Computed values

| Compound | Theory | Remark | Segregation energy referenced to the solute's lowest-energy site in bulk Mo (negative values favor segregation) [eV] |
|---|---|---|---|
| Si diffusion along the Σ9 (114)[1-10] STGB in bcc Mo | r2SCAN | this method missed its lab check | -1.31 |